Computed values

gaseous Ru(SiCl3)Cl3 by r2SCAN-D4//ωB97X-D3(BJ) => energy of the triplet relative to the singlet 5.2 kJ/mol
gaseous Rh(OOH)Cl2 by PW6B95-D3(BJ)//ωB97X-D3(BJ) (remark: a ground state's spin is unsure) => energy of the triplet relative to the singlet 9.4 kJ/mol